Formula & Symmetry & System & Method & Remark & Result \\
\hline
SiC & P63mc & F on C's site at the Si core of the Frank partial of vacancy type, 4H polytype, Burgers vector 1/4[0001], line along ⟨11-20⟩, fault plane (0001), lowest core structure found, one defect per 12.3 Å of line & HSE06 on r²SCAN geometries & the same calculation in r2SCAN missed its lab check in Si & defect–dislocation interaction energy at E_F = E_g/2 above the VBM, attraction counted as positive, charge 0 at the core and +1 in bulk 2.64 eV; E_b to the dislocation (q = +1, E_b > 0 attractive) 2.63 eV; E_b to the dislocation (q = 0, E_b > 0 attractive) 3.95 eV; E_b to the dislocation (q = -1, E_b > 0 attractive) 4.86 eV \\
Co at the Σ9 (114)[1-10] symmetric tilt grain boundary in fcc Ir & - & 0.8 at/nm² of solute & DFT (PBEsol) & the same calculation in r2SCAN missed its lab check; a lower structure may exist & segregation energy at the most favorable segregation site, referenced to the lowest-energy bulk Ir site (negative means segregation is favorable) -0.34 eV \\
a-InGaZnO₄ with 6.9 surface OH sites per nm² & - & band of the rock of CH3 bonded to Ga (mixed with the Ga-O stretch of OH bonded to Ga; the lower in wavenumber of 2 such; 2 modes per cell) at the reacting site before the step O-GaMe2* + H2O → O-GaMe(OH)* + CH4 (earlier: GaMe3 binds at O-H and loses Me as CH4), A_cell = 1.2 nm² & rev-vdW-DF2 & not checked against measurements; one small patch, and a learned potential made the glass & IR intensity per cell with the field normal to the surface 1.7 km/mol \\
non-crystalline Ga-Zn oxide of metal composition Ga:Zn = 1:2 & - & Ga atom (bonded to 4 O; 3.09 Å from the defect) at an O vacancy with one H 2.4 Å away (charge -1; as H on metal; the missing O was bonded to 1 Ga and 3 Zn; the metals nearest to the vacant site are Zn at 1.6 Å, Ga at 1.8 Å, Zn at 2.0 Å, Zn at 2.5 Å and Zn at 3.5 Å) & r2SCAN meta-GGA & not checked against measurements; a learned potential made the glass; metals trap two of the electrons, and in HSE06 such forms are almost never as stable as charge +1; without the cell's charged background, about 0.2 eV higher per unit of positive charge; with the core hole its sign may differ & Ga 1s binding energy shift in the initial-state approximation, relative to the Ga mean in the pristine film -0.19 eV; initial-state Ga 1s core-level binding energy shift relative to the same atom in the defect-free structure 0.02 eV \\
ZrN & Fm-3m & Rh diffusing by the vacancy mechanism, on the Zr sublattice, in a pair with one Zr vacancy & r2SCAN meta-GGA & - & Bader charge on Rh at the saddle point -0.15 e; Rh magnetic moment at the saddle point 0 Bohr magnetons; relaxation volume ΔV_rel at the transition state 4.1 Å³; minimum Rh-N distance at the transition state 2.07 Å; minimum Rh-Zr distance at the transition state 2.60 Å \\
(0001)-oriented β-Si₃N₄ with surface concentrations of 6.0 × 10¹⁴ OH/cm² and 6.0 × 10¹⁴ NH/cm² & - & N atom (in C11H24HfN3; bonded to 2 C and Hf; N-C 1.45 Å, N-Hf 2.12 Å) of reacted HfCp(NMe2)3 (turned into C11H24HfN3 (with H from the slab, on O)), adsorbate coverage of 0.67 per nm² & HSE06 ΔSCF on r²SCAN+rVV10 geometries & not checked against measurements; the surface is metastable, as it has a lower form; other products may be lower & N 1s CLS referenced to N bonded to 2 C and Hf in free CpHf(NMe2)3, average of 3 like atoms -0.34 eV \\
rs-GaN with 8.33 cation% Be and 8.33 cation% Sn & - & cell and ions relaxed to zero stress, single Ga₄₀Be₄Sn₄N₄₈ SQS cell & r2SCAN meta-GGA & the same calculation in HSE06 missed its lab check & calculated VBM–CBM gap (counting any defect levels) 1.50 eV \\
AlN & - & vacancy–Sc defect pair (VN–ScAl), charge +2, spin 1/2, about Cs symmetry, nucleus: Sc with 3 N at 2.01 to 2.06 Å, part of the defect and with the most spin & DD-PBE0 on HSE06 geometries & transition-metal guests' couplings missed their lab check & isotropic ⁴⁵Sc hyperfine coupling constant A_iso 191 MHz; ⁴⁵Sc dipolar hyperfine coupling constant T (A_∥ = a_iso + 2T) 25.0 MHz \\
AlAs & F-43m & aluminum recoil atom, 144-atom simulation box at 0 K, individual trajectory at recoil energy 10.9 eV, 4 bonded As neighbours, impulse along [0.27 -0.77 1] at 48° to the direction towards one of them, Al atom 3.9 Å forward along the recoil axis and 1.0 Å off it & RPBE on r²SCAN geometries & not checked against measurements & trajectory's peak potential energy above that of the defect-free crystal 8.23 eV \\
WN & Pm-3m & Ar bound to the W vacancy, Ar in V_W (3 W, 7 N nearby), displaced host N, solution energy with vacancy formation, μ_Ar = Ar gas, μ_W = elemental W & r²SCAN+rVV10 on rescaled r²SCAN geometries & not checked against measurements & energy of solution ΔE_sol (ZPE not included) 7.44 eV; zero-point-corrected dissolution energy (zero-point term from r²SCAN) 7.49 eV \\
amorphous In-Ga-Zn oxide (In:Ga:Zn = 4:1:1) & - & O atom (bonded to 2 In and 1 Ga at 1.84 to 2.16 Å), defect-free, quenched sample 5 & LAK on r²SCAN geometries & such values missed their lab check; a learned potential made the glass & oxygen-17 quadrupolar coupling C_Q 3.42 MHz \\
bixbyite In₂O₃ & - & Au-on-In substitution (AuIn), charge +1, spin 1/2, on the In site with 6 O at a mean 2.18 Å, about Ci symmetry, nucleus: In with 6 O at 2.12 to 2.27 Å, 3.35 Å from the atom with the most spin, mean of 2 alike & HSE06 hybrid DFT & this charge is never the stable one; the isotropic part lacks core polarization & principal ¹¹⁵In hyperfine coupling constant of smallest magnitude -10.5 MHz; principal ¹¹⁵In hyperfine coupling constant of intermediate magnitude -10.8 MHz; largest-magnitude principal value of the ¹¹⁵In hyperfine tensor -10.8 MHz \\
Ge-O bond breaking in the cluster Ge(GeH₃)₂(OH)-OGeH₃, modelling the native oxide of germanium, by HCl in aqueous solution & - & extra explicit H2O: 3, etchant: 1 mol/L, preassociated, mechanism: associative & ωB97M-V/SMD//B3LYP-D4 & this method missed its lab check & effective activation Gibbs energy at 25 °C (maximum rise above the lowest preceding minimum, reactants included) 18.0 kJ/mol; base-10 logarithm of the per-bond Eyring rate in s⁻¹ at 25 °C and a pre-associated etchant concentration of 1 mol L⁻¹ 9.6 \\
bare MgO(100) slab & - & one impact of a neutral 5 eV H atom, incident along the normal, on a line that passes 1.09 Å from O at the top and 1.11 Å from Mg at the top, slab at 0 K, at the moment of the greatest force on the projectile & PBEsol on r²SCAN geometries & not checked against measurements; one trajectory, not a mean & E_pot − E_pot(slab at rest, projectile at ∞) 3.00 eV \\
a-HfO₂/a-InGa₃Zn₂O₈ stack & - & Hf atom (bonded to 5 O at 1.94 to 2.41 Å and 1 F at 1.99 Å; bonded to the added F; 0.6 Å into the amorphous HfO2 from the interface) at an O vacancy with added F (charge +1; 1.1 Å into the amorphous InGa3Zn2O8 from the interface) in a stack & r²SCAN ΔSCF on HSE06 geometries & atoms' shifts narrowly missed their lab check; one small model of the interface; includes a wider rearrangement of the stack; the frozen core made Hf's shifts 21% too large in test molecules & defect-induced shift in the Hf 4f binding energy of the same atom -0.33 eV \\
ordered In₀.₂₅Al₀.₇₅As & P-43m & Zn-on-In substitution (ZnIn), ordered phase of the alloy & HSE06 + a hydrogenic model with r²SCAN's band mass & not checked against measurements & charge-state transition level (0/−1) referenced to the VBM 0.09 eV; charge-state transition level (0/−1) under the CBM 2.07 eV \\
Ti replacing Ni at the Σ7 (321) symmetric tilt boundary about [-111] in CsCl-type NiAl & - & one impurity atom per 0.92 nm² & DFT (PBEsol) & not checked against measurements & change in ideal work of separation per segregant atom, Rice-Wang thermodynamic model, segregant at its most favourable site on either fracture surface (negative if embrittling) 0.26 eV \\
MoBr₄(ads) → MoBr₃(ads) + Br(ads) on Si-terminated Mo₃Si(110), CH₃-precovered at 7.4 nm⁻² & - & lateral cell area: 1.35 nm² & r²SCAN+rVV10//rev-vdW-DF2 & the same calculation in rev-vdW-DF2 missed its lab check on clean surfaces' barriers; the layer has a lower arrangement that the search missed; the barrier may be far too high, as the top wasn't joined to the reactant; any barrier to entering the layer is left out; no saddle, as the path falls straight to the products & apparent barrier along the proposed path, referenced to the gas-phase reactant 0.19 eV \\
CF2 adsorbed on GaN(10-10), with one F on each top Ga and one H on each top N & - & coverage 1.01 per nm², reacted: CF3 (with F from the surface, on Ga) & rev-vdW-DF2//r²SCAN+rVV10 & not checked against measurements; other products may be lower & adsorption energy with surface reaction, referenced to the gas-phase molecule (exothermic negative) -1.36 eV \\
am-Ga₂O₃ & - & O atom (bonded to 3 Ga; 3.95 Å from the defect) at an O vacancy holding one H (charge +1; as H on metal; the missing O was bonded to 3 Ga; nearest metals Ga at 1.9 Å, Ga at 2.1 Å, Ga at 2.1 Å, Ga at 3.0 Å and Ga at 3.2 Å) & r2SCAN meta-GGA & not checked against measurements; a learned potential made the glass; without the cell's charged background, about 0.2 eV higher per unit of positive charge; with the core hole its sign may differ & O 1s binding energy shift in the initial-state approximation, relative to the O mean in the pristine film 0.05 eV; initial-state O 1s core-level binding energy shift relative to the same atom in the defect-free structure 0.33 eV \\
rutile GeO₂ (P42/mnm) containing 1.5×10²¹ cm⁻³ substitutional F on O sites (2.08% site fraction) & - & periodic neutral impurities, r2SCAN lattice of the undoped host, spin-orbit coupling neglected & r2SCAN meta-GGA & the same calculation in HSE06 missed its lab check & Burstein–Moss shift of the undoped host at the same electron concentration in the rigid-band approximation 1.523 eV; optical effective mass for the same electron doping modeled by a rigid Fermi-level shift in the undoped host 0.492 m_e; ħω_p (unscreened, undoped host in the RBA, equal electron density) 2.05 eV \\
F at the interface of a Σ7 (0001) twist bicrystal of hcp Ru & - & substitutional at Ru site, 0.75 solute atoms/nm² & r2SCAN meta-GGA & - & minimum F-Ru distance 2.08 Å; F solute Bader net charge -0.72 e; increase in normal expansion over the pure, solute-free grain boundary 0.00 Å \\
Ba-substituted Ruddlesden-Popper Sr₄Ti₃O₁₀ (4 Ba on Sr sites per 2 f.u.) & - & most stable configuration found, relaxed to zero stress, Fmm2 symmetry & r²SCAN+rVV10 & not checked against measurements & effective coordination number of Ba 12.0; greatest distance of any Ba atom from its ideal site 0.05 Å; average Ti bond length 1.972 Å; length of the shortest bond to any titanium atom 1.901 Å; effective coordination number of Ti 5.8; greatest distance of any Ti atom from its ideal site 0.14 Å \\
zinc-blende CdTe & F-43m & Sn on Cd's site, charge 0 & r2SCAN meta-GGA & such values missed their lab check, which had only other elements & initial-state Te 3d BE shift vs. pristine bulk (one atom, 3.0 Å from defect center) -0.06 eV; initial-state E_B(defective) − E_B(pristine) for Te 3d, averaged over 3 atoms 3.1 Å from the defect center -0.12 eV; initial-state E_B(defective) − E_B(pristine) for Cd 3d, averaged over 12 atoms 4.7 Å from the defect center 0.01 eV; initial-state E_B(defective) − E_B(pristine) for Te 3d, averaged over 4 atoms 5.4 Å from the defect center 0.03 eV \\
InAs & F-43m & under uniaxial tension along [210], all other stress components relaxed & r2SCAN meta-GGA & - & lateral strain ε_lat normal to the plane containing the load axis and [001] at 15% longitudinal tensile strain -0.6 %; lateral strain ε_lat normal to the plane containing the load axis and [001] at 17.5% longitudinal tensile strain -0.3 %; lateral strain ε_lat normal to the plane containing the load axis and [001] at 20% longitudinal tensile strain 0.0 %; lateral strain ε_lat normal to the plane containing the load axis and [001] at 22.5% longitudinal tensile strain 0.3 %; lateral strain ε_lat normal to the plane containing the load axis and [001] at 24% longitudinal tensile strain 0.6 %; lateral strain ε_lat normal to the plane containing the load axis and [001] at 25% longitudinal tensile strain 0.7 % \\
surface-hydroxylated m-HfO₂(001) (7.6 OH_br/nm²) & - & surface Hf atom (bonded to 6 O, and to O of the adsorbate; 1.1 Å below the adsorbate-free surface's top heavy atom) beside the adsorbed product of the step O-HfCl3* + H2O → O-HfCl2(OH)* + HCl (earlier: HfCl4 binds at O-H and loses Cl as HCl), adsorbate coverage of 0.95 per nm² & r²SCAN ΔSCF on r²SCAN+rVV10 geometries & its lab check passed, but had no case like this; its calibration, in a metal, may not carry over; the product may have lower forms; less sure for a transition metal in a compound & Hf 4f7/2 binding energy (referenced to the vacuum level of the adsorbate-free surface, calibrated to one measured line) 21.65 eV \\
cleavage of the Si–O bond by H₃PO₄ in water for the Si(OSiH₃)(OH)₂-OSiH₃ cluster model of SiO₂ & - & 4 extra explicit H2O, [etchant] = 1 M, associative pathway & PBE0-D3(BJ)/SMD//B3LYP-D4 & this method missed its lab check & free energy of the pre-reaction complex with respect to the isolated reactants at 25 °C 10.6 kJ/mol; free energy of the Si–O bond-forming transition state TS1 relative to the isolated reactants at 25 °C 54.7 kJ/mol; free-energy difference at 25 °C (first intermediate, an adduct, minus separated reactants) 47.4 kJ/mol; G(INT2, adduct) − G(separated reactants) at 25 °C 67.3 kJ/mol; free energy of the product complex with respect to the isolated reactants at 25 °C 21.7 kJ/mol \\
aqueous [Ti(C₂O₄)₂(H₂O)₃] complex & - & pentagonal bipyramidal, singlet, ligand bound by 4 carboxyl O; ligand, in any protonation state: oxalate & ωB97M-V/SMD//B3LYP-D4 with no outer waters & - & WBI_min(Ti–O_carboxyl) 0.51; largest Wiberg bond index between Ti and a carboxyl O of the ligand 0.74; lowest Wiberg index between titanium and an aqua ligand 0.36; maximum Ti–OH₂ Wiberg bond index 0.40 \\
fluorinated bixbyite Y2O3(111), with 3.1 F per nm² & - & ligand transfer F* + HCl → Cl* + HF, which hands Cl to a top Y atom (originally bonded to 3 O and 3 F), 1.94 nm² cell & ωB97M-V//r²SCAN+rVV10 & not checked against measurements; the ligand ends on another atom & energy of reaction between the separated reactants and the separated products -0.44 eV \\
Re & P6₃/mmc & Au diffusing by the vacancy mechanism, on the Re sublattice, in a pair with one Re vacancy & optB86b-vdW on r²SCAN geometries & not checked against measurements & migration energy in the (001) plane 1.86 eV; upper bound on the migration barrier for three-dimensional diffusion 2.08 eV; peak energy of the highest impurity–vacancy exchange step, measured from the most strongly bound impurity–vacancy pair 1.71 eV; impurity–vacancy binding energy (positive if attractive) 0.27 eV \\
isolated Ti adatom on Rh(100) & - & - & r²SCAN+rVV10 & this method missed its lab check on barriers; the program warned about an electronic state & ΔE_hop, easy direction 0.715 eV; E_a for exchange with a surface atom 1.261 eV \\
non-crystalline In-Ga oxide of metal composition In:Ga = 1:5 & - & O atom (neighbours Ga at 1.82 Å (which has 4 O), Ga at 1.92 Å (5 O), Ga at 2.02 Å (5 O)), pristine, quenched model 8 & HSE06 ΔSCF on r²SCAN geometries & not checked against measurements; a learned potential made the glass & O 1s core-level binding energy shift relative to the O average in the defect-free film -0.41 eV \\